DFT results

We ran PBE on Pr3InC [Pm-3m] and found that its magnetic moment per atom is 1.2 μ_B/atom.
When tetragonal Fe6PtCu [#123] (lattice fixed to that of Fe6PtAu) is calculated with r²SCAN, the magnetic moment per atom is 2.2 μ_B/atom.
When spinel GeFe2O4 (magnetic ordering: ferromagnetic) is calculated with PBEsol, the magnetic moment per atom is 1.1 μ_B/atom.
We ran PBEsol on orthorhombic TiTaCo2Al8 [#44] and found that its magnetic moment per atom is 0.1 μ_B/atom.
We ran rVV10 on monoclinic VSnSe4 [#10] (uniaxial strain ∥ [010]: -4.5%) and found that its magnetic moment per atom is 0.0 μ_B/atom.
When monoclinic SrV2F10 [#5] is calculated with r²SCAN, the magnetic moment per atom is 0.0 μ_B/atom.
We ran LDA on trigonal IrCo2 [#164] (-0.8% (0001) biaxial strain) and found that its magnetic moment per atom is 1.0 μ_B/atom.
When tetragonal VNbO4 [#115] (at 6 GPa) is calculated with PBE, the magnetic moment per atom is 0.3 μ_B/atom.
We ran PBEsol on tetragonal Sr2RuSnO6 [#87] (+1.6% uniaxial deformation along [001], cell otherwise fixed) and found that its magnetic moment per atom is 0.2 μ_B/atom.
We ran rVV10 on rock-salt nickel oxide (remark: not the ground state) and found that its magnetic moment per atom is 0.9 μ_B/atom.
We ran LDA on rhombohedral MnCoS2 [#166] (uniaxial strain ∥ [0001]: -1%) and found that its magnetic moment per atom is 1.1 μ_B/atom.
When hexagonal V2WMoS8 [#187] is calculated with PBE, the magnetic moment per atom is 0.1 μ_B/atom.
When tetragonal Fe3Co2Ni [#123] is calculated with PBE, the magnetic moment per atom is 2.1 μ_B/atom.
We ran PBEsol on FePdB2 [Amm2] (on the lattice of FeNiB2) and found that its magnetic moment per atom is 0.2 μ_B/atom.
We ran rSCAN on orthorhombic Cr3Hf2ZrN6 [#38] (at 8 GPa) and found that its magnetic moment per atom is 0.7 μ_B/atom.
We ran LDA on tetragonal TaWCo6 [#123] (remark: doubtful) and found that its magnetic moment per atom is 0.0 μ_B/atom.
We ran PBEsol on tetragonal MnFe2Al [#139] (+2% (100) biaxial strain) and found that its magnetic moment per atom is 0.0 μ_B/atom. Measurements on unstrained MnFe2Al (L2_1, Fm-3m) find a saturation moment per atom of 0.395 μB.
We ran PBE on tetragonal Mn2CoPtNi12 [#139] and found that its magnetic moment per atom is 1.0 μ_B/atom.
When CuMnAs [Pmm2] (+1% biaxial strain in the (001) plane, other dimensions held) is calculated with PBEsol, the magnetic moment per atom is 1.0 μ_B/atom.
We ran PBEsol on trigonal CoPt2Ni [#156] (under biaxial strain of +3% in the (0001) plane, other dimensions fixed) and found that its magnetic moment per atom is 0.8 μ_B/atom.
When tetragonal FeCo2Ni [#123] (uniaxial strain ∥ [100]: +1%) is calculated with LDA, the magnetic moment per atom is 1.5 μ_B/atom.
We ran PBEsol on a sheet of HfVS4 (+4% biaxial strain in its plane) and found that its magnetic moment per atom is 0.2 μ_B/atom.
When cubic perovskite lanthanum cobaltite (at 2.5 GPa) is calculated with LDA (remark: doubtful: the result may owe much to the strain of another method's geometry), the magnetic moment per atom is 0.3 μ_B/atom. In experiments on LaCoO3 (phase not stated), the saturation moment per atom is 0.14 μB (epitaxial film under tensile strain).
When cubic W3Cr3B [#227] is calculated with PBE, the magnetic moment per atom is 0.0 μ_B/atom.